[SevenNet-l3i5 (machine-learned potential)] intermetallic YNi2Zn4 (No. 139): formation energy = -0.3 eV per atom
[LDA] Zn3CdSe3Te (No. 25): hole mass (harmonic mean over directions) = 0.174 m_e, shear modulus (Hill average) = 25.22 GPa, Young's modulus (Hill average) = 66.74 GPa, Poisson's ratio (Hill average) = 0.323, longitudinal speed of sound in a polycrystal = 4.115 km/s
[TM] BaZn2Si2 (I4/mmm): volume = 20 Å³ per atom
[Stillinger-Weber (force field)] Zn8S6SeTe (No. 160): volume = 21 Å³ per atom